DFT results

## ordered Sn0.25Si0.25Ge0.5 (No. 12), (001) facet, H-capped slab of thickness 14.2 Å
LDA results
ionization potential (IP): 4.60 eV

## LaLuO3 (No. 156), (11-20) facet, 5.6 Å slab
PBE+D3 results
ionization potential (IP): 3.90 eV